First-principles data

| formula | method | remark | result |
|---|---|---|---|
| amorphous Si₄₈Se₂₉Te₂₃ | r²SCAN with HSE06's shift | a learned potential made the glass | refractive index at 1550 nm 2.657 |
| amorphous Se₂₉S₂₆Ge₂₃Sb₂₂ | DFT (r2SCAN) | a learned potential made the glass | static dielectric constant 19.5 |